Calculated properties

Calculations on tetragonal Zr-Zn-Al compound Zr₅Zn₄Al (P4/mmm) with r²SCAN yield a G-modulus of 39.5 GPa, an elastic modulus of 106 GPa, a Poisson ratio (ν) of 0.34, a calculated density of 6.67 g/cm3, a hydrostatic bulk modulus of 113 GPa and an elastic anisotropy index Aᵁ of 4.3.
Calculations on tetragonal Ta-Ni-Rh compound TaNiRh₂ (P4/mmm) with r²SCAN yield an average volume of tantalum atoms by Bader partitioning of 12.2 Å3, an average volume of nickel atoms by Bader partitioning of 11.5 Å3 and an average volume of rhodium atoms by Bader partitioning of 15.6 Å3.
Calculations on tetragonal Pd-Au-Sn compound Pd₉Au₂Sn (P4/mmm) with r²SCAN yield a NN Pd–Pd separation of 2.78 angstrom, a NN Pd–Sn separation of 2.78 angstrom and a NN Pd–Au separation of 2.79 angstrom.
With r²SCAN, we obtain for Pd4GaBi (Pmna) a worst-axis ρ0λ of 18.3 ×10⁻¹⁶ Ω m².
Calculations on tetragonal Cr-Pd-Au compound CrPd₂Au (P4/mmm) with r²SCAN yield a Fermi-level DOS including spin-orbit effects of 0.67 per eV per atom.
Calculations on rhombohedral francium thallium hydride (FrTlH) (R3̄m) with r2SCAN+rVV10 yield a real part of the dielectric function at 633 nm of 1.1 and an optical dielectric constant (imaginary part, 633 nm) of 6.9.
With r²SCAN, we obtain for Ag6ThF12 (R-3) a formation enthalpy of -2.0 eV per atom.
Calculations on tetragonal magnesium nickel palladium nitride (MgNi₂PdN) (P4/mmm) with r²SCAN yield a reflectivity (450 nm) of 44 %, a reflectivity (550 nm) of 45 %, a reflectivity (633 nm) of 51 % and a reflectivity (650 nm) of 52 %.
Calculations on tetragonal Ba-Ag-Zn compound Ba₂AgZn₇ (P4̄m2) with r²SCAN yield a mean atomic volume of 22 Å^3/atom.
Calculations on monoclinic Pu(SeO₃)₂ (P2₁/c) with r²SCAN yield a Pu-projected spin moment magnitude from a calculation with spin-orbit coupling of 3.40 Bohr magnetons and a total spin moment (SOC included) of 3.85 μB per formula unit.
Calculations on monoclinic Cs₂H₂F (C2/m) with r2SCAN+rVV10 yield a mean atomic volume of 26 Å^3/atom.
Calculations on tetragonal La-Sc-Ir compound LaSc₅Ir₄ (P4/mmm) with r²SCAN yield a mean Bader charge on lanthanum atoms of -0.25 e, a mean Bader charge on scandium atoms of 1.51 e and a mean Bader charge on iridium atoms of -1.83 e.
With r2SCAN+rVV10, we obtain for tetragonal silver magnesium indium selenide (Ag₂MgInSe₄) (I4̄) a band center ε_4p − EF of occupied Se states of -2.34 eV.
With r²SCAN, we obtain for orthorhombic magnesium indium niobium nitride (Mg₂InNbN₄) (Pmn2₁) a C44 of 60.5 GPa, a C55 of 65.0 GPa and a C66 of 59.6 GPa.
Calculations on monoclinic barium palladium antimonide (Ba₃Pd₂Sb₄) (C2/m) with r2SCAN+rVV10 yield a ħω_p of 1.83 eV, an rms band velocity at the Fermi level of 3.31 ×10⁵ m/s, a bulk resistivity × electron mean free path of 55.6 ×10⁻¹⁶ Ω m², an ωp,min of 1.29 eV, an ωp,max of 2.14 eV and a ρ × λ (best axis) of 44.7 ×10⁻¹⁶ Ω m².
Calculations on hexagonal yttrium tin nitride (Y₃SnN₂) (P6₃/mmc) with r²SCAN yield a tin electric field gradient (Vzz) of -35.2 ×10²¹ V/m², a η of the EFG at Sn of 0.00, a nitrogen electric field gradient (Vzz) of 0.35 ×10²¹ V/m², a η of the EFG at N of 0.00, an absolute value of the nuclear quadrupole coupling constant of nitrogen of 0.171 MHz and a highest N NQR frequency of 0.128 MHz.
With r²SCAN, we obtain for cubic Ca-La-Cu-Ga compound CaLaCuGa (F4̄3m) a density of states at the Fermi level of 0.73 per eV per atom.
With r²SCAN, we obtain for tetragonal Cu-Zn compound Cu₄Zn₃ (I4/mmm) an interband imaginary permittivity ε″ at 0.5 eV of 54, an interband imaginary permittivity ε″ at 0.75 eV of 12, an interband imaginary permittivity ε″ at 1 eV of 4.8, an interband imaginary permittivity ε″ at 1.25 eV of 2.3, an interband imaginary permittivity ε″ at 1.5 eV of 1.6 and an interband imaginary permittivity ε″ at 2 eV of 2.4.
Calculations on trigonal Fr₃Am(PO₄)₂ (P3̄m1) with r²SCAN yield a phosphorus electric field gradient (Vzz) of -1.93 ×10²¹ V/m² and a η of the EFG at P of 0.00.
With r2SCAN+rVV10, we obtain for HgSb2 (Cmcm) a Fermi-level DOS including spin-orbit effects of 0.36 per eV per atom.
With r²SCAN, we obtain for the 193Ir Mössbauer spectrum of tetragonal yttrium iridium indium boride (Y₂Ir₅InB₂) (P4/mbm) a mean isomer shift δ with respect to metallic iridium of -0.30 mm/s.
Calculations on trigonal Ca-Pd-Sn compound Ca₂Pd₆Sn (P3̄m1) with r²SCAN yield a NN Pd–Sn separation of 2.59 angstrom and a NN Ca–Pd separation of 3.00 angstrom.
With HSE06, we obtain for Mg4Co5Te3O18 (C2/c) a calculated smallest direct band-gap energy Eg,dir of 3.17 eV and a bandgap calculated with spin–orbit coupling (SOC) of 3.17 eV.
With r2SCAN shifted to the HSE06 gap, we obtain for cubic barium neptunium fluoride (BaNpF₆) (Fm3̄m) a direct absorption onset at α = 10 μm⁻¹ of 8.09 eV, an α at 589 nm (direct transitions only) of 0.00 per μm and an ideal solar conversion efficiency of a 0.5 micron thick PV cell without phonon-assisted absorption of 0.0 %.
Calculations on ScMnPd14 (P4/mmm) with r²SCAN yield an absolute value of the nuclear quadrupole coupling constant of manganese of 0.775 MHz and a highest Mn NQR frequency of 0.233 MHz.
With r2SCAN+rVV10, we obtain for orthorhombic lanthanum manganese antimonide (La₆MnSb₁₅) (Imm2) a manganese electric field gradient (Vzz) of -2.07 ×10²¹ V/m², a η of the EFG at Mn of 0.04, an absolute value of the nuclear quadrupole coupling constant of manganese of 16.5 MHz and a highest Mn NQR frequency of 4.94 MHz.
Calculations on orthorhombic cesium yttrium cobalt selenide (CsYCoSe₃) (Cmcm) with r2SCAN+rVV10 yield a me* (DOS) of 5.9 m_0, an effective density of states in the conduction band at room temperature of 3.6e+20 per cm³, an energy distance to the next-lowest conduction band with the same spin orientation of 0.00 eV, an effective mass of a hole (m*h) of 1.0 m_0, a hole density-of-states effective mass of 2.6 m_0 and a VB effective density of states at room temperature of 1.1e+20 per cm³.
With r²SCAN, we obtain for Ba5Pd2 (C2/c) a per-atom electron population of the occupied Ba(5p) states of 6.0, a band center ε_5p − EF of occupied Ba states of -14.45 eV, a per-atom electron population of the occupied Pd(4d) states of 9.7 and a band center ε_4d − EF of occupied Pd states of -2.77 eV.
With HSE06, we obtain for triclinic manganese oxide (Mn₄O₇) (P1̄) a largest unsigned sphere-projected magnetic moment among manganese sites of 3.27 Bohr magnetons.
With r²SCAN, we obtain for cubic Sm-Tl compound SmTl (Pm3̄m) an average volume of samarium atoms by Bader partitioning of 22.2 Å3 and an average volume of thallium atoms by Bader partitioning of 34.1 Å3.
Calculations on orthorhombic thallium lanthanum cadmium selenide (TlLaCdSe₃) (Cmcm) with r2SCAN+rVV10 yield a mean Bader charge on thallium atoms of 0.61 e, a mean Bader charge on lanthanum atoms of 1.84 e, a mean Bader charge on cadmium atoms of 0.63 e and a mean Bader charge on selenium atoms of -1.03 e.
Calculations on orthorhombic nickel sulfide (Ni₂S) (Cmc2₁) with r²SCAN yield a reflectivity (450 nm) of 49 %, a reflectivity (550 nm) of 45 %, a reflectivity (633 nm) of 47 % and a reflectivity (650 nm) of 47 %.